[harmonic transition-state theory on optB88-vdW//rev-vdW-DF2] reaction SiC* → C* + Si* on Si-terminated TaSi2(10-12) (remark: the same calculation in rev-vdW-DF2 missed its lab check on barriers; the saddle has no imaginary mode on a rigid slab; the surface itself rearranges): 200 °C forward rate constant, log10(k/s⁻¹) = 0.7, 300 °C forward rate constant, log10(k/s⁻¹) = 2.8, 400 °C forward rate constant, log10(k/s⁻¹) = 4.4
[harmonic transition-state theory on rev-vdW-DF2] the reaction CHOH* → HCO* + H* on Ru(0001) (remark: this method missed its lab check on barriers): 200 °C forward rate constant, log10(k/s⁻¹) = 7.6, 300 °C forward rate constant, log10(k/s⁻¹) = 8.6, 400 °C forward rate constant, log10(k/s⁻¹) = 9.3, log10(k_rev/s⁻¹) at 300 °C, per site at unit coverages = 1.9
[harmonic transition-state theory on optB88-vdW//rev-vdW-DF2] loss of one N atom from adsorbed CH₃CN to the Al/Ni-terminated NiAl(110) surface, leaving CH₃C* and N* (remark: the same calculation in rev-vdW-DF2 missed its lab check on barriers): 200 °C forward rate constant, log10(k/s⁻¹) = -2.8, 300 °C forward rate constant, log10(k/s⁻¹) = -0.1, 400 °C forward rate constant, log10(k/s⁻¹) = 1.8, log10(k_rev/s⁻¹) at 300 °C, per site at unit coverages = 1.0, common logarithm of the reaction probability per molecule striking the surface from the gas at 300 °C = -7.9
[harmonic transition-state theory on RPBE//rev-vdW-DF2] loss of one H atom from adsorbed CH₂CH to the Al/Rh-terminated RhAl(110) surface, leaving CH₂C* and H*: 200 °C forward rate constant, log10(k/s⁻¹) = 7.6, 300 °C forward rate constant, log10(k/s⁻¹) = 8.6, 400 °C forward rate constant, log10(k/s⁻¹) = 9.3, log10(k_rev/s⁻¹) at 300 °C, per site at unit coverages = 9.6
[harmonic transition-state theory on rev-vdW-DF2] the reaction acac* + H2O* → Hacac* + OH* on Mo(110), Hacac: acetylacetone (enol), acac: acetylacetonate (remark: this method missed its lab check on barriers): log10 of the forward rate constant in s⁻¹ at 200 °C, per site at unit coverages = 10.2, log10 of the forward rate constant in s⁻¹ at 300 °C, per site at unit coverages = 10.3, log10 of the forward rate constant in s⁻¹ at 400 °C, per site at unit coverages = 10.4, log10(k_rev/s⁻¹) at 300 °C, per site at unit coverages = 10.3
[harmonic transition-state theory on optB88-vdW//rev-vdW-DF2] the reaction CH3CHCHC* → CH2CHCHC* + H* on Ir(111) (remark: the same calculation in rev-vdW-DF2 missed its lab check on barriers): 200 °C forward rate constant, log10(k/s⁻¹) = 5.7, 300 °C forward rate constant, log10(k/s⁻¹) = 6.9, 400 °C forward rate constant, log10(k/s⁻¹) = 7.8, log10(k_rev/s⁻¹) at 300 °C, per site at unit coverages = 5.2
[harmonic transition-state theory on r²SCAN+rVV10//rev-vdW-DF2] surface reaction SiFCH₃_ads → CH₃_ads + SiF_ads on C54 TiSi₂(111), Si termination (remark: the same calculation in rev-vdW-DF2 missed its lab check on barriers; the surface itself rearranges): 200 °C forward rate constant, log10(k/s⁻¹) = -3.3, 300 °C forward rate constant, log10(k/s⁻¹) = -0.6, 400 °C forward rate constant, log10(k/s⁻¹) = 1.3, log10(k_rev/s⁻¹) at 300 °C, per site at unit coverages = 4.9
[harmonic transition-state theory on optB88-vdW//rev-vdW-DF2] reaction Al(dmap)I2* → Al(dmap)I* + I* on Al-terminated θ-CuAl2(001), dmap: 1-dimethylamino-2-propoxide (remark: the same calculation in rev-vdW-DF2 missed its lab check on barriers): 200 °C forward rate constant, log10(k/s⁻¹) = 11.9, 300 °C forward rate constant, log10(k/s⁻¹) = 12.0, 400 °C forward rate constant, log10(k/s⁻¹) = 12.0, log10(k_rev/s⁻¹) at 300 °C, per site at unit coverages = 12.0, common logarithm of the reaction probability per molecule striking the surface from the gas at 300 °C = 0.0
[harmonic transition-state theory on rev-vdW-DF2] the reaction CO* → C* + O* on Rh(211) precovered with 7.5 O per nm², 1.07 nm² cell (remark: this method missed its lab check on clean surfaces' barriers; the layer rearranges into a higher form than its reference, and a lower one may exist; the barrier may be too low, as DFT didn't follow the whole path): 200 °C forward rate constant, log10(k/s⁻¹) = -17.8, 300 °C forward rate constant, log10(k/s⁻¹) = -12.6, 400 °C forward rate constant, log10(k/s⁻¹) = -9.0, log10(k_rev/s⁻¹) at 300 °C, per site at unit coverages = 0.4, log10 of the reactive sticking probability at 300 °C, assuming no blocking by the layer = -14.4
[harmonic transition-state theory on optB88-vdW//rev-vdW-DF2] elementary step SiClF₂* → SiF₂* + Cl* on Si-terminated MoSi₂(101̄1) (hexagonal phase) (remark: the same calculation in rev-vdW-DF2 missed its lab check on barriers; the saddle has no imaginary mode on a rigid slab): 200 °C forward rate constant, log10(k/s⁻¹) = 11.1, 300 °C forward rate constant, log10(k/s⁻¹) = 11.4, 400 °C forward rate constant, log10(k/s⁻¹) = 11.5, log10(k_rev/s⁻¹) at 300 °C, per site at unit coverages = 6.9
[harmonic transition-state theory on optB88-vdW//rev-vdW-DF2] dissociation of adsorbed AlH(CH₃)₂I into adsorbed AlH(CH₃)I and CH₃ on the Al-terminated Al₃Ti(110) surface (remark: the same calculation in rev-vdW-DF2 missed its lab check on barriers; a bond is so stretched that an adsorbate may be little more than its pieces; only an estimate, as no saddle converged): 200 °C forward rate constant, log10(k/s⁻¹) = 9.8, 300 °C forward rate constant, log10(k/s⁻¹) = 10.2, 400 °C forward rate constant, log10(k/s⁻¹) = 10.5
[harmonic transition-state theory on optB88-vdW//rev-vdW-DF2] surface reaction Al(CH₃)₂* + IrCl(CO)₃* ⟶ Al(CH₃)₂Cl* + Ir(CO)₃* on the Al/Ir-terminated IrAl(110) slab (remark: the same calculation in rev-vdW-DF2 missed its lab check on barriers): log10 of the forward rate constant in s⁻¹ at 200 °C, per site at unit coverages = 11.6, log10 of the forward rate constant in s⁻¹ at 300 °C, per site at unit coverages = 11.9, log10 of the forward rate constant in s⁻¹ at 400 °C, per site at unit coverages = 12.1, log10(k_rev/s⁻¹) at 300 °C, per site at unit coverages = 3.3